First-principles data

Within HSE, Cu2In2SnS5 (P1, triclinic) is found to have a calculated least direct gap of 1.71 eV.
ZnAl2Ge (P4/mmm, tetragonal) was studied in r²SCAN, where its shear modulus equals 15 GPa and its Young's modulus equals 43 GPa.
Experiment gives MoO2 (P21/c) a density of 6470 kg/m³ (298 K). MoO2 (P63/mmc, hexagonal) was studied in r2SCAN+D4, where its density equals 6.24 g/cm³ and its energy above competing phases equals 90 meV/atom.
VRuIr6 (Fm-3m, cubic) was studied in r2SCAN, from the optical spectrum, where its plasma energy of the free electrons equals 7.50 eV.
Ca3LaIr (P4/mmm, tetragonal) was studied in GGA-PBEsol, where its net moment equals 0.00 μB per atom.
Zn3MoN4 (Pmn21, orthorhombic) was studied in DD-RSH-CAM with spin-orbit coupling, where its calculated band gap equals 3.75 eV.
Within r2SCAN+rVV10, SnGeS2 (Pmc21) is found to have a volume of 22.7 Å³ per atom.
Within r²SCAN, the (103) surface of ThCr2Si2-type BaPd2As2 (I4/mmm) is found to have a work function of 3.43 eV.
Within r2SCAN, for the best-conducting or the mean polarisation, half-Heusler MnPtSn (F-43m) is found to have an energy of the lowest plasmon for the best-conducting or the mean polarisation of 1.98 eV.
Ba3Sr3Au4Al4O10 (R3, rhombohedral) was studied in r²SCAN, where its volume equals 18.8 Å³ per atom.
Within HSE, Pb5Cu2Se6 (P4mm, tetragonal) is found to have a volume of 27.3 Å³ per atom.
Within r2SCAN+U, NaCuO2 (Pmmn, orthorhombic) is found to have an energy of formation of -1.10 eV per atom.
Within r²SCAN, LuCuZnAs2(001) surface (P2/m, monoclinic) is found to have a work function of 3.96 eV.
Within AMSET (on HSE06's bands), CaPb4Te5 (I4/m, tetragonal) (wavelength: 850, thickness: 600, diameter: 5, bias: 1.2, gap: HSE06, bands: hse06) is found to have a mobility of electrons in the photodiode of 148.9 cm²/(V s) and a mobility of holes in the photodiode of 166.8 cm²/(V s).
Sc2BeB3 (P6/mmm) (spin-orbit: if heavy) was studied in r²SCAN, where its resistivity at 300 K of a square wire 8 nm wide in r2SCAN, with any correction for spin-orbit coupling equals 35.2 μΩ cm.
Ba6SrYb2Al6O18 (Pnnm) was studied in HSE, where its calculated band gap equals 1.80 eV.